Calculated properties

Ga5AlN5P in Cm
functional: DFT-PBEsol
density of states within about 0.4 eV of the Fermi energy: 0.028 states/eV per atom
polycrystalline shear modulus in the Voigt-Reuss-Hill approximation: 89.95 GPa
Hill-averaged Young's modulus: 227.3 GPa
polycrystalline Poisson's ratio ν (Hill average): 0.263
Vickers hardness HV from an empirical formula: 13.58 GPa

Ca2Pd6Sn in #147, V_Pd^0, 27-atom cell
functional: DFT-r2SCAN
density of states within about 0.4 eV of the Fermi energy: 0.366 states/eV per atom

Ru2RhAl3 in #164, V_Ru^0, 36-atom cell
functional: DFT-r2SCAN
density of states within about 0.4 eV of the Fermi energy: 0.446 states/eV per atom

Ti2Rh2Ni2GaAl in #115, Al_Ga^0, 32-atom cell
functional: r²SCAN+SOC
density of states within about 0.4 eV of the Fermi energy: 0.797 states/eV per atom

ZrTiTeSe2S in #10
functional: DFT (LDA)
density of states within about 0.4 eV of the Fermi energy: 0.339 states/eV per atom

PtAgCuAl9 in P4mm, neutral C interstitial, 48-atom cell
functional: N12
density of states within about 0.4 eV of the Fermi energy: 0.313 states/eV per atom

AuAl in #62, Ga_Au, 25% Ga
functional: DFT-r2SCAN
remark: doubtful: the cells may differ in a second way, such as a distortion that only some of them made, so their differences needn't come from the stated change
density of states within about 0.4 eV of the Fermi energy: 0.244 states/eV per atom

LaScRhSi2 in #119
functional: AM05
density of states within about 0.4 eV of the Fermi energy: 0.439 states/eV per atom

MgSc4Cu5 in #123, V_Sc^0 (site 1 of 2), 40-atom cell
functional: DFT-PBEsol
density of states within about 0.4 eV of the Fermi energy: 0.727 states/eV per atom

Ba2PtSi in #38, Cs_Ba (next to 6 Ba, 3 Pt and 4 Si), 1 in 16
functional: DFT-HSE06
density of states within about 0.4 eV of the Fermi energy: 0.427 states/eV per atom

Ca2BiSb in #160
functional: r²SCAN+SOC
density of states within about 0.4 eV of the Fermi energy: 0.225 states/eV per atom

Pt8Au in #139, Au_Pt^0 (next to 2 Au and 10 Pt), 27-atom cell
functional: DFT-PBEsol
density of states within about 0.4 eV of the Fermi energy: 1.404 states/eV per atom